DFT results

## amorphous phase of In-Ga-Zn-O with 3:2:1 cation stoichiometry, O atom (of a hydroxyl; neighbours Ga at 1.92 Å (which has 4 O), In at 2.17 Å (6 O), In at 2.46 Å (6 O); H at 0.998 Å; 1.0 Å from the defect) at interstitial H (charge +1; as a hydroxyl; nearest metals Ga at 2.5 Å, In at 2.6 Å, Ga at 2.6 Å, In at 2.7 Å and In at 2.8 Å)
HSE06 ΔSCF on r2SCAN geometries results
remark: a learned potential made the glass; without the cell's charged background, about 0.2 eV higher per unit of positive charge
EB(O 1s) − ⟨EB(O 1s, defect-free film)⟩: 1.46 eV